Computed values

a 5-layer stack of WS2 in AbA CaC BcB CaC AbA stacking, sites lettered from the bottom, anions in capitals by rev-vdW-DF2 (remark: not checked against measurements) => interlayer distance between the facing atomic planes of layers 1 and 2 from the bottom 3.051 angstrom, interlayer distance between the facing atomic planes of layers 2 and 3 from the bottom 3.050 angstrom, interlayer distance between the facing atomic planes of layers 3 and 4 from the bottom 3.050 angstrom, interlayer distance between the facing atomic planes of layers 4 and 5 from the bottom 3.051 angstrom
6-layer MoSe2 slab with the stacking sequence AbA BcB AbA BcB AbA BcB, atomic planes listed from the bottom, A/B/C for anions and a/b/c for cations by r2SCAN+rVV10 => interlayer distance between the facing atomic planes of layers 1 and 2 from the bottom 3.249 angstrom, interlayer distance between the facing atomic planes of layers 2 and 3 from the bottom 3.243 angstrom, interlayer distance between the facing atomic planes of layers 3 and 4 from the bottom 3.241 angstrom, interlayer distance between the facing atomic planes of layers 4 and 5 from the bottom 3.243 angstrom, interlayer distance between the facing atomic planes of layers 5 and 6 from the bottom 3.250 angstrom
3-layer stack of GaSe in AbbA BccB CbbC stacking, atomic planes listed from the bottom, A/B/C for anions and a/b/c for cations by rev-vdW-DF2 (remark: not checked against measurements) => interlayer distance between the facing atomic planes of layers 1 and 2 from the bottom 3.210 angstrom, interlayer distance between the facing atomic planes of layers 2 and 3 from the bottom 3.251 angstrom
stack of MoS2, WS2 and WS2 (bottom to top) in AbA BcB AbA stacking, stacking notation starts at the bottom, capitals mark anions, common in-plane lattice imposed on the layers by rev-vdW-DF2 (remark: not checked against measurements) => interlayer distance between the facing atomic planes of layers 1 and 2 from the bottom 3.036 angstrom, interlayer distance between the facing atomic planes of layers 2 and 3 from the bottom 3.049 angstrom
vdW heterostructure of one WSe2 layer atop two MoSe2 layers stacked AbA BaB AbA, stacking notation starts at the bottom, capitals mark anions, common in-plane lattice imposed on the layers by DFT-LDA (remark: not checked against measurements) => interlayer distance between the facing atomic planes of layers 1 and 2 from the bottom 3.051 angstrom, interlayer distance between the facing atomic planes of layers 2 and 3 from the bottom 3.060 angstrom
a 5-layer stack of BN in Ab Ca Ac Ca Ac stacking, sites lettered from the bottom, anions in capitals by r2SCAN+rVV10 => interlayer distance between the facing atomic planes of layers 1 and 2 from the bottom 3.275 angstrom, interlayer distance between the facing atomic planes of layers 2 and 3 from the bottom 3.269 angstrom, interlayer distance between the facing atomic planes of layers 3 and 4 from the bottom 3.269 angstrom, interlayer distance between the facing atomic planes of layers 4 and 5 from the bottom 3.285 angstrom
5-layer stack of MoS2 in AbA BcB CaC AcA CbC stacking, atomic planes listed from the bottom, A/B/C for anions and a/b/c for cations by r2SCAN+rVV10 => interlayer distance between the facing atomic planes of layers 1 and 2 from the bottom 3.100 angstrom, interlayer distance between the facing atomic planes of layers 2 and 3 from the bottom 3.091 angstrom, interlayer distance between the facing atomic planes of layers 3 and 4 from the bottom 3.110 angstrom, interlayer distance between the facing atomic planes of layers 4 and 5 from the bottom 3.101 angstrom
stack of α-In2Se3 (fourfold side down), α-In2Se3 (fourfold side down) and α-In2Se3 (fourfold side up) (bottom to top) in AbBcA CaAbC BaCcB stacking, atomic planes listed from the bottom, A/B/C for anions and a/b/c for cations by optB86b-vdW (remark: not checked against measurements; rough, as the gap is nearly or fully closed) => interlayer distance between the facing atomic planes of layers 1 and 2 from the bottom 3.038 angstrom, interlayer distance between the facing atomic planes of layers 2 and 3 from the bottom 2.913 angstrom
a 4-layer stack of InSe in AbbA BccB CaaC AccA stacking, sites lettered from the bottom, anions in capitals by optB86b-vdW (remark: not checked against measurements) => interlayer distance between the facing atomic planes of layers 1 and 2 from the bottom 3.009 angstrom, interlayer distance between the facing atomic planes of layers 2 and 3 from the bottom 3.004 angstrom, interlayer distance between the facing atomic planes of layers 3 and 4 from the bottom 3.075 angstrom
4L WSe2 (AbA/BcB/AbA/BcB), atomic planes listed from the bottom, A/B/C for anions and a/b/c for cations by DFT-LDA (remark: not checked against measurements) => interlayer distance between the facing atomic planes of layers 1 and 2 from the bottom 3.079 angstrom, interlayer distance between the facing atomic planes of layers 2 and 3 from the bottom 3.088 angstrom, interlayer distance between the facing atomic planes of layers 3 and 4 from the bottom 3.082 angstrom
a 3-layer stack of WSi2N4 in AbBcBbA BcCaCcB CaAbAaC stacking, sites lettered from the bottom, anions in capitals by DFT-LDA (remark: not checked against measurements) => interlayer distance between the facing atomic planes of layers 1 and 2 from the bottom 3.000 angstrom, interlayer distance between the facing atomic planes of layers 2 and 3 from the bottom 3.000 angstrom
4-layer stack of H-MoTe2 in AbA BcB CaC BcB stacking, atomic planes listed from the bottom, A/B/C for anions and a/b/c for cations by DFT-LDA (remark: not checked against measurements) => interlayer distance between the facing atomic planes of layers 1 and 2 from the bottom 3.332 angstrom, interlayer distance between the facing atomic planes of layers 2 and 3 from the bottom 3.340 angstrom, interlayer distance between the facing atomic planes of layers 3 and 4 from the bottom 3.332 angstrom
stack of α-In2Se3-type Ga2Se3 (fourfold side up), α-In2Se3-type Ga2Se3 (fourfold side down) and α-In2Se3-type Ga2Se3 (fourfold side down) (bottom to top) in AcBbA BcCaB CaAbC stacking, atomic planes listed from the bottom, A/B/C for anions and a/b/c for cations by optB86b-vdW (remark: not checked against measurements; rough, as the gap is nearly or fully closed) => interlayer distance between the facing atomic planes of layers 1 and 2 from the bottom 3.211 angstrom, interlayer distance between the facing atomic planes of layers 2 and 3 from the bottom 3.107 angstrom
a 3-layer stack of GaS in AbbA BaaB AbbA stacking, sites lettered from the bottom, anions in capitals by rev-vdW-DF2 (remark: not checked against measurements) => interlayer distance between the facing atomic planes of layers 1 and 2 from the bottom 3.147 angstrom, interlayer distance between the facing atomic planes of layers 2 and 3 from the bottom 3.147 angstrom